formula & symmetry & case & theory & remark & result \\
\hline
4H-SiC & - & +1.6% [1-100] uniaxial strain & non-SCC DFTB (tight binding) & - & lowest ω_opt(Γ) (< 0 if imaginary) 199.0 cm-1 \\
Ga4TeSeS2 & P3m1 & - & PBE+D3(BJ) & - & volume 24 Å3/atom \\
Mn3Ir & P6_3/mmc & -1.5% [1-100] uniaxial strain & PET-OMAD-S (machine-learned potential) & - & volume 11 Å3/atom \\
GeSe & - & atomically thin sheet, biaxial in-plane strain ε = +1.5% & DFT-PBE & without LO-TO splitting & highest Γ-point phonon frequency 231 cm-1 \\